DFT results

crystal	symmetry	case	method	remark	result
Sn2MnY6	P-62m, No. 189	-	PBEsol	-	magnetization M 0.01 Bohr magnetons per atom
wurtzite-derived zinc titanium nitride	-	-	DD-PBE0	-	calculated max. energy gap near E_F 3.367 eV; calculated HOMO-LUMO energy gap ΔE_HL 3.367 eV
cubic ceria	-	carbon at the oxygen position, 1 in 32	MS-PBEl	-	net spin magnetisation per cell 2 μB; largest local magnetic moment (spin contribution) 0.769 μB
double perovskite ErNaCs2Cl6	-	scandium at the erbium position, 1 in 4	r2SCAN	-	spin polarization P close to the Fermi level -100 %; net spin magnetisation per cell 9 μB; largest local magnetic moment (spin contribution) 2.918 μB
Zr8CN2	C2/m, No. 12	-	r²SCAN+D3(BJ)	-	atomic volume 17.7 Å³ per atom
ordered Cd0.6Zn0.4Se0.4Te0.6	Cm, No. 8	-	AM05	-	calculated max. energy gap near E_F 0.336 eV; calculated HOMO-LUMO energy gap ΔE_HL 0.336 eV
Al3NiFe4	Cmmm, No. 65	-	HSE06	doubtful: it includes the strain energy of another functional's geometry	enthalpy of formation 0.09 eV atom⁻¹
RuMgO4	-	(001) film, about 10 Å thick (on the ordered crystal's own axes), with S for the outermost O	PBEsol	doubtful: the cells may be in different spin or electronic states, so their differences needn't come from the stated change	density of states within about 0.2 eV of the Fermi energy 0.403 states/eV per atom
X1-LSO	-	sulfur at the oxygen position (site 2 of 5), 1 in 20	r2SCAN	-	substitution energy E_sub 3.62 eV
PtSn2TaSe8	P3m1, No. 156	-	rVV10	-	density of states within about 0.4 eV of the Fermi energy 0.287 states/eV per atom
Ca3Pd9B2Ge	P-3	La substituting for Ca (12-fold site), 1 in 9	r²SCAN+SOC	-	density of states within about 0.4 eV of the Fermi energy 0.322 states/eV per atom
OsCs2O2Cl4	I4/mmm, No. 139	sulfur at the chlorine position, 6.25% S	DD-r²SCANH	-	calculated max. energy gap near E_F 4.568 eV; calculated HOMO-LUMO energy gap ΔE_HL 4.568 eV; net spin magnetisation per cell 1 μB; largest local magnetic moment (spin contribution) 0.518 μB
Pt5Co (101)	P4/mmm, No. 123	10.6 Å film	PBEsol	-	density of states within about 0.2 eV of the Fermi energy 1.359 states/eV per atom; spin polarization P close to the Fermi level -11.25 %; largest local magnetic moment (spin contribution) 2.095 μB
Sn3Lu5	P63/mcm, No. 193	titanium at the lutetium position (8-fold site), 5% Ti	PBEsol	-	density of states within about 0.4 eV of the Fermi energy 0.610 states/eV per atom; spin polarization P close to the Fermi level 4.02 %; net spin magnetisation per cell 1.169 μB
PtLaGe2 (001)	Cmcm, No. 63	11.0 Å film	HISS	-	calculated band gap E_g 0.00 eV
AlPdCoSc (110)	F-43m, No. 216	4.3 Å film	PBEsol	-	mean distance to the closest neighbouring atom 2.459 Å; slab thickness between the outermost nuclei 2.531 Å; minimum atomic pair distance r_min 2.395 Å
Sc6As5Se	C2/m, No. 12	neutral scandium self-interstitial, 36-atom cell	optB88-vdW	-	density of states within about 0.4 eV of the Fermi energy 0.396 states/eV per atom
VTi2S3	P6322, No. 182	-	r2SCAN	-	atomic volume 14.3 Å³ per atom
Ga3Pt4Y2Si	P-4m2, No. 115	lead at the silicon position, 1 in 4	r2SCAN	-	density of states within about 0.4 eV of the Fermi energy 0.431 states/eV per atom
Zn3Ti	P63/mmc, No. 194	-	N12-SX	-	density of states within about 0.2 eV of the Fermi energy 0.324 states/eV per atom
imiterite (HgAg2S2)	P21/c, No. 14	(010) surface, 11.8 Å film	TASK	-	electron affinity 3.86 eV
Sc2S3	-	sheet	HSE06	-	calculated max. energy gap near E_F 3.026 eV; calculated HOMO-LUMO energy gap ΔE_HL 3.026 eV
Y2Ni2Ga	Immm	(010) surface, 13.2 Å film	LDA	-	WF 4.01 eV
Bi3Se4	R-3m, No. 166	zirconium at the bismuth position (site 2 of 2), 1 in 12	BEEF-vdW	doubtful: it includes the strain energy of another functional's geometry	substitution energy E_sub -1.35 eV
KTlS	P21/m	-	SevenNet-0 (machine-learned potential)	-	lowest zone-centre optic mode frequency (negative when imaginary) 33.59 cm^-1
Al4NP3	R3m, No. 160	-	r2SCAN	without LO-TO splitting	highest phonon wavenumber at q = 0 (without LO–TO splitting) 700 cm^-1
VMo3Ga2C2	P3m1	neutral C vacancy (next to 6 Mo), 32-atom cell	HSE06	-	density of states within about 0.4 eV of the Fermi energy 0.394 states/eV per atom
wolframite-type MgWO4	P2/c	Bi substituting for Mg, 1 in 4	r2SCAN	-	a 4.818 Å; b-axis lattice constant 5.727 Å; length of lattice vector c 5.075 Å; average distance from the dopant site to its 6 nearest neighbors 2.297 Å; change in average atomic volume 6.694 %
RhMgSr2O6	I4/m, No. 87	neutral strontium monovacancy, 30-atom cell, from the pure elements	SevenNet-0 (machine-learned potential)	not the ground state	ΔE_f 8.17 eV
InAl3P4	Pm	Si substituting for Al (site 2 of 3), 1 in 12	HSE06	-	calculated max. energy gap near E_F 2.143 eV; calculated HOMO-LUMO energy gap ΔE_HL 0.000 eV
AlZr2Sc	P4/mmm, No. 123	-	optPBE-vdW	-	density of states within about 0.4 eV of the Fermi energy 0.990 states/eV per atom
tetracalcium trialuminate	I-43m, No. 217	antimony at the calcium position, 1 in 8	HSE06	doubtful: it includes the strain energy of another functional's geometry	substitution energy E_sub 6.86 eV